{"formula": "triclinic Fr8CmO6", "sg": "P-1", "xc": "r2SCAN+rVV10", "per-atom curium 6d orbital population (occupied states)": 1.5, "centroid of the occupied Cm 6d PDOS (VBM set to zero) [eV]": -2.20, "per-atom curium 5f orbital population (occupied states)": 6.9, "centroid of the occupied Cm 5f PDOS (VBM set to zero) [eV]": -1.64, "electron occupation of the 2p subshell per oxygen atom": 5.1, "VBM-referenced center of mass of the occupied O 2p partial DOS [eV]": -1.48}
{"formula": "Hf6IrTe2", "sg": "P-62m", "xc": "r2SCAN", "DOS at the Fermi level (SOC included) [per eV per atom]": 0.54}